Simulation summary

Crystal & Space group & Functional & Magnetic moment [μB/atom] \\
\hline
LaNiIr3Be4 & P4/mmm & r2SCAN & 0.00 \\
LiIn2F7 & Cmme & r2SCAN & 0.00 \\
Pu2C3-type Ce₂C₃ & - & r2SCAN & 0.00 \\
LaRhSi & P213 & r2SCAN & 0.00 \\
tetragonal AuInPb intermetallic & No. 131 & r2SCAN & 0.00 \\
cubic calcium lanthanum manganese hydride CaLaMnH₆ & No. 216 & PBE & 0.00 \\
LiCa2Pt2 & Immm & r2SCAN & 0.00 \\
orthorhombic KVBr₂F & No. 62 & r2SCAN & 0.00 \\
cubic barium magnesium iridium oxide Ba₂MgIrO₆ & No. 225 & r2SCAN & 0.00 \\
hexagonal sodium silver phosphide Na₂AgP & No. 194 & HSE06 & 0.00 \\
tetragonal Sr₃Sc₂O₅Cl₂ & No. 139 & r2SCAN0 & 0.00 \\
Cu2CdO4 & C2/m & r2SCAN+rVV10 & 0.00 \\
Y2CuCoO6 & R-3 & r2SCAN+rVV10 & 0.20 \\
trigonal manganese iron antimonide Mn₂FeSb₂ & No. 156 & r2SCAN & 0.00 \\
orthorhombic YCo₄Cu intermetallic & No. 65 & r2SCAN & 1.00 \\
tetragonal copper chloride CuCl & No. 88 & r2SCAN & 0.00 \\